When a Hf<sub>Zr</sub> center in zirconium oxide ZrO<sub>2</sub> (P4<sub>2</sub>/nmc, tetragonal) is calculated with DD-RSH-CAM (remark: a further charge may be stable), the only stable charge state q is 0.00 e.
When the dissociation of Al(N(CH<sub>3</sub>)<sub>2</sub>)Cl* into AlCl* and N(CH<sub>3</sub>)<sub>2</sub>* on Al/Ru-terminated RuAl(110) is calculated with r2SCAN+rVV10//rev-vdW-DF2 (remark: this method puts whole depositions too far uphill; the slab's lower magnetic state isn't used), the reaction energy relative to isolated adsorbed species, without coadsorbate interactions is 0.29 eV.
When Ba on Hf's site next to N on O's site in monoclinic HfO2 (P21/c) (charge +3, on the O site with 3 Hf at 2.04 to 2.14 Å) is calculated with r2SCAN meta-GGA, the q<sub>Bader</sub>(O) for one atom 5.6 Å from the defect center is -1.31 e.
We ran DD-PBE0 on HSE06 geometries on the (Be<sub>Al</sub>–Mg<sub>Al</sub>) defect complex in wurtzite AlN (P6<sub>3</sub>mc, hexagonal) (charge -1, spin 1/2, about Cs symmetry, nucleus: Al with 4 N at 1.87 to 1.92 Å, 2.79 Å from the atom with the most spin) (remark: the sign means little, as η is near 1) and found that its ²⁷Al C<sub>Q</sub> is 3.78 MHz.
When chlorine-doped c-SrTiO<sub>3</sub> (Pm-3m) (Cl on 4.17% of O sites, 2.1×10²¹ Cl atoms per cm³) (regularly spaced neutral dopants, constrained to the pristine r2SCAN cell, no SO coupling) is calculated with TASK on r2SCAN geometries (remark: not checked against measurements; forms that distort the whole host were lower), the Fermi level position above the conduction band edge of the undoped host in the rigid-band approximation (RBA) at the same electron count is 0.203 eV and the Fermi-level DOS of the undoped crystal in the rigid-band approximation (RBA) at the same electron density n is 1.7e+22 per eV per cm³.
When the aqueous conversion of [Ca(C5H7O2)(OH)(H2O)3] (distorted octahedral, singlet, ligand bound by 2 carbonyl O) to [Ca(C5H7O2)(OH)(H2O)2] (trigonal bipyramidal, singlet, ligand bound by 2 carbonyl O) (balanced by liquid water; ligand, in any protonation state: acetylacetonate) is calculated with LC-ωPBE-D3(BJ)/SMD//B3LYP-D4 with no outer waters (remark: not checked against measurements), the ΔG°(25 °C) is 14.7 kJ mol⁻¹.
When zinc-blende ZnSe is calculated with HSE06 hybrid DFT, the isotropic on-site force constant of Se is 8.6 eV/Å².
When the loss of one H atom from adsorbed HCOOH to the Mo(110) surface, leaving HCOO* and H*, at a PF<sub>3</sub> precoverage of 3.6 per nm² (supercell area of 1.12 nm²) is calculated with harmonic transition-state theory on r2SCAN+rVV10//rev-vdW-DF2 (remark: the same calculation in rev-vdW-DF2 missed its lab check on clean surfaces' barriers), the log10(k<sub>f</sub>/s⁻¹) at 200 °C is 6.8, the log10(k<sub>f</sub>/s⁻¹) at 300 °C is 7.9, the log10(k<sub>f</sub>/s⁻¹) at 400 °C is 8.8 and the common logarithm of the rate constant of the back reaction in s⁻¹ per site, at 300 °C and unit coverages is -2.9.
We ran r2SCAN+rVV10//rev-vdW-DF2 on the reaction Rh(CH<sub>2</sub>CHCH<sub>2</sub>)(CO)* → Rh(CO)* + CH<sub>2</sub>CHCH<sub>2</sub>* on Al/Rh-terminated RhAl(110) precovered with 4.9 AlCl per nm² (supercell area of 1.01 nm²) (remark: the same calculation in rev-vdW-DF2 missed its lab check on clean surfaces' barriers; an adsorbed state may be short-lived) and found that its transition-state energy relative to the adsorbed reactant is 0.54 eV.
We ran r2SCAN on r2SCAN+rVV10 geometries on an O atom (in C4H10AlO4; bonded to C and Al; accepting 2 H bonds from O) of the adsorbed product of the step O-AlMe(OiPr)* + O3 → O-AlMe(OCMe2-OOOH)* (earlier: AlMe2(OiPr) monomer binds at O-H and loses Me as CH4) on hydroxylated α-Al<sub>2</sub>O<sub>3</sub>(0001) slab carrying 15.3 bridging OH groups per square nanometer of surface (0.73 nm⁻² coverage) (remark: the product may have lower forms) and found that its ground-state partial charge on O from Bader analysis is -1.38 e, its Q<sub>Bader</sub> of O (final state, incl. core-hole charge) is -0.80 e and its Bader electron gain ΔN of the adsorbate in response to core ionization (overestimates the transferred charge) is 0.12.
We ran DFT (PBEsol) on an ordered alloy with Os on 1 of 16 Ru sites in Ru (P63/mmc) (neutral Ru15Os cell of symmetry P-6m2, in tension along [0001], other stresses relaxed) and found that its true tensile stress at 1% strain is 6.00 GPa, its true tensile stress at 2.5% strain is 14.5 GPa, its true tensile stress at 5% strain is 27.3 GPa, its true tensile stress at 7.5% strain is 38.1 GPa, its true tensile stress at 10% strain is 46.6 GPa and its true tensile stress at 10.3% strain is 46.3 GPa.
We ran harmonic transition-state theory on RPBE//rev-vdW-DF2 on the reaction Co(CO)<sub>3</sub>(NO)* → Co(CO)<sub>3</sub>* + NO* on Co/Si-terminated CoSi(100) precovered with 3.4 CO per nm² (supercell area of 1.17 nm²) (remark: the barrier may be too high, as the path starts above the reactants' lowest state; may be too fast, as any rise to the separated fragments isn't counted) and found that its decadic logarithm of the reactive sticking coefficient at 300 °C in the absence of blocking by the layer is -9.2.
We ran r2SCAN meta-GGA on an O atom (bonded to 2 In, 1 Ga and 1 Zn; 2.52 Å from the defect) at interstitial H (charge -1; as H on metal; nearest metals Ga at 1.7 Å, In at 1.8 Å, Zn at 3.0 Å, In at 3.0 Å and Zn at 3.1 Å) in non-crystalline In–Ga–Zn oxide with [In]:[Ga]:[Zn] = 2:1:2 (remark: such values missed their lab check; a learned potential made the glass; usually not the lowest form at this charge; includes a lasting rearrangement of the glass) and found that its nuclear quadrupole coupling constant C_Q of ¹⁷O is 1.92 MHz and its electric-field-gradient (EFG) asymmetry η is 0.31.
When a single Se atom on suspended graphene containing a 21.8° pentagon-heptagon tilt grain boundary is calculated with RPBE-D3(0) on r2SCAN+rVV10 geometries (remark: barely checked against measurements), the binding energy at the most stable site (relative to the free atom, positive if bound) is 0.96 eV.
We ran r2SCAN meta-GGA on Ga on Hf's site next to Ti on Hf's site in HfZrO4 (Pc) (polar orthorhombic phase, Hf and Zr in alternate (001) planes, charge -1) (remark: such values missed their lab check) and found that its initial-state shift in O 1s core-electron binding energy (ΔCEBE) from its perfect-crystal value, for a single atom 1.0 Å from the defect center is 0.12 eV, its initial-state shift in O 1s core-electron binding energy (ΔCEBE) from its perfect-crystal value, for a single atom 1.9 Å from the defect center is -0.07 eV, its initial-state shift in O 1s core-electron binding energy (ΔCEBE) from its perfect-crystal value, for a single atom 2.4 Å from the defect center is -0.04 eV, its O 1s binding energy shift from the defect-free crystal in the initial-state approximation, for one atom 2.5 Å from the defect centre (lower value of 2 site types at this distance) is -0.12 eV, its initial-state O 1s core-level shift (CLS, binding-energy scale) from pristine bulk for one atom in the shell 2.5 Å from the defect center, higher in value of the shell's 2 site classes is 0.04 eV and its O 1s binding energy shift from the defect-free crystal in the initial-state approximation, for one atom 2.8 Å from the defect centre (lower value of 2 site types at this distance) is -0.40 eV.
We ran HSE06 on r2SCAN geometries on an O atom (bonded to 3 Ga; 2.99 Å from the defect) at interstitial H (charge -1; as a hydroxyl; nearest metals Ga at 2.5 Å, Ga at 2.6 Å, Ga at 3.1 Å, Ga at 3.1 Å and Ga at 3.2 Å) in Ga<sub>2</sub>O<sub>3</sub> in the amorphous phase (remark: such values missed their lab check; a learned potential made the glass; metals trap two of the electrons; includes a lasting rearrangement of the glass) and found that its nuclear quadrupole coupling constant C_Q of ¹⁷O is 4.99 MHz.